{"formula": "Au1 Ba2 P1", "case": "thin film exposing the (110) face, about 8 Å thick (on the ordered crystal's own axes), with Sb for the outermost P", "xc": "GGA-PBEsol", "thickness d from the bottommost to the topmost atom [Å]": 5.818, "nearest-neighbor distance between a substituted site and the rest of the film [Å]": 3.390}
{"formula": "S6 Ta1 Zr2", "case": "neutral Vac_S center (next to 2 Ta and 1 Zr) in a sheet, 27-atom cell", "xc": "r²SCAN", "thickness d from the bottommost to the topmost atom [Å]": 3.169, "mean radial displacement of the defect's first coordination shell (positive outward) [Å]": 0.411, "maximum host-atom displacement Δr_max [Å]": 0.474}